Task: estimate the r2SCAN+rVV10//rev-vdW-DF2 result for the reaction Co(CO)* → Co* + CO* on Si-terminated CoSi2(111) precovered with 16.1 Si per nm² (surface cell area 1.12 nm²) (remark: the same calculation in rev-vdW-DF2 missed its lab check on clean surfaces' barriers; the saddle has no imaginary mode on a rigid slab).
Answer: forward activation barrier from the adsorbed reactant 1.88 eV, reverse barrier referenced to the products adsorbed separately 0.03 eV and transition-state destabilisation relative to the clean surface, both energies referenced to the gas (positive = less stable) 0.86 eV

Task: estimate the HISS result for an interstitial O$_{2}$ in amorphous InGaZnO_x (In:Ga:Zn = 5:1:6) (next to a void, where at charge 0 it settles as triplet-state O$_{2}$, both O atoms lacking metal bonds, Fermi level at the bottom of the conduction band, O$_{2}$ gas as the reference state) (remark: a learned potential made the glass; not checked against measurements, and a related check on crystals missed; without dispersion; one site in one model).
Answer: ΔE$_{f}$ (charge 0) 1.29 eV and ΔE$_{f}$ (charge -1) -0.03 eV

Task: estimate the PBE0-D3(BJ) result for the gas-phase reaction WF5Br → WF5 + Br.
Answer: reactant W-Br distance to the leaving group 2.411 Å, total Mayer-Wiberg bond order to the leaving ligand 1.05, relaxed bond force constant k$_{relaxed}$ for the bond that dissociates 241 N/m, net charge on the dissociating ligand in the undissociated reactant from Bader analysis -0.38 e and vertical electronic dissociation energy (unrelaxed fragments) 378 kJ mol⁻¹

Task: estimate the RPBE ΔSCF on r2SCAN+rVV10 geometries result for a C atom (in CH; bonded to H, and to O and Ir of the surface) of reacted CH2 (split into CH (on Ir and O) and H (on Ir)) on Ir(111) with a quarter monolayer of O adsorbed at fcc hollows in a (2×2) pattern (adsorbed at an areal density of 0.98/nm²) (remark: other products may be lower).
Answer: carbon 1s electron binding energy below the Fermi level after calibration against a single experimental peak 285.13 eV

Q: What does optB88-vdW//r2SCAN+rVV10 give for the reaction N-H* + MoO2Cl2 → N-MoO2Cl* + HCl at a full inhibitor layer of CF3C2H4SH (bound by CF3C2H4SH + NH2* → C3H4SF3* + NH3; 3.4 per nm²) on amorphous Si$_{3}$N$_{4}$ with surface densities of 4.3 NH$_{2}$ and 4.3 NH per nm² (1.16 nm² supercell) (remark: not checked against measurements; its edge-sharing tetrahedra may be unusually reactive; one patch of a glass that a learned potential made; the separated products may be too high; the slab has a lower form)?
A: The reaction energy from the separated reactants to the separated products is 0.89 eV.

Q: What does LC-ωPBE-D3(BJ)/SMD//B3LYP-D4 with no outer waters give for the aqueous conversion of [Cu(H2PO2)(H2O)5]⁺ (octahedral, doublet, ligand bound by 1 O) to [Cu(H2PO2)(H2O)3]⁺ (square planar, doublet, ligand bound by 1 O) (balanced by liquid water; ligand, in any protonation state: hypophosphite) (remark: not checked against measurements)?
A: The standard free energy change ΔG° at 25 °C is 6.0 kJ mol⁻¹.

Task: estimate the transition-state theory on r2SCAN+rVV10 result for the reaction OH* + Hthd → thd* + H2O (Hthd = 2,2,6,6-tetramethyl-3,5-heptanedione (enol)) on amorphous SiO$_{2}$ with 4.1 OH per 100 Å² of surface (1.45 nm² surface unit cell, gas-phase pressure of 10 Pa) (remark: this method missed its lab check on sticking probabilities; one patch of a glass that a learned potential made; the slab has a lower form).
Answer: lg(r$_{net}$ / s⁻¹) per site, competing pathways excluded, T = 150 °C -2.7, lg(r$_{net}$ / s⁻¹) per site, competing pathways excluded, T = 250 °C -2.6, lg(r$_{net}$ / s⁻¹) per site, competing pathways excluded, T = 350 °C -2.6 and lg(r$_{net}$ / s⁻¹) per site, competing pathways excluded, T = 450 °C -2.6

Task: estimate the HSE06 ΔSCF on r2SCAN+rVV10 geometries result for a C atom (in C4H12NSi; bonded to 3 H and N; one of 2 alike) of reacted SiMe2(NMe2)2 (split into C4H12NSi (on Al and O) and C2H6N (on Al)) on bare α-Al2O3(0001) (coverage 0.73 per nm²) (remark: not checked against measurements; other products may be lower).
Answer: carbon 1s core-level shift (CLS) vs. the C atom with 3 H and one N as nearest neighbours in the free SiMe2(NMe2)2 molecule -0.14 eV

Q: What does r2SCAN on r2SCAN+rVV10 geometries give for a surface Al atom (bonded to 6 Ru and 4 Al, and to Cl of the adsorbate; 0.1 Å below the adsorbate-free surface's top heavy atom) beside reacted TaCl5 (split into Cl4Ta (on Al and Ru) and Cl (on Al and Ru)) on clean RuAl(110) (adsorbed at an areal density of 1.00/nm²) (remark: other products may be lower)?
A: The ground-state q$_{Bader}$(Al) is 1.91 e and the final-state partial charge on Al from Bader analysis, including the charge of the core hole is 0.60 e.

Q: What does DFT (r2SCAN) give for the Σ5 (310)[001] symmetric tilt GB in CsCl-type NiAl with P on Al sites (GB solute coverage = 1.29 atoms nm⁻²)?
A: The minimum P–Ni separation is 2.24 Å, the minimum P–Al separation is 2.43 Å and the segregation-induced normal expansion of the grain boundary, relative to the undecorated boundary is -0.05 Å.

Task: estimate the ωB97M-V//r2SCAN+rVV10 result for the reaction O-H* + Hf(MeCp)2Me2 → O-Hf(MeCp)2Me* + CH4 (Hf(MeCp)2Me2 = dimethylbis(methylcyclopentadienyl)hafnium) on hydroxylated m-ZrO$_{2}$(-111), bridging OH coverage 4.5 nm⁻² (1.33 nm² supercell) (remark: not checked against measurements).
Answer: energy of the adsorbed products relative to the separated reactants -2.66 eV, reaction energy from the separated reactants to the separated products -2.57 eV and by-product desorption energy 0.09 eV

Q: What does HSE06 + Boltzmann transport with a constant mean free path give for TiB (space group Pnma) (r2SCAN structure, axes b < c < a) (remark: not checked against measurements)?
A: The three-axis average of the transverse orbital MR at a field-mean free path product of 100 T nm is 0.37 %, the three-axis average of the transverse orbital MR at a field-mean free path product of 1000 T nm is 17 %, the longitudinal orbital magnetoresistance Δρ/ρ at Bℓ = 100 T nm, averaged over three axes is 0.13 % and the longitudinal orbital magnetoresistance Δρ/ρ at Bℓ = 1000 T nm, averaged over three axes is 5.9 %.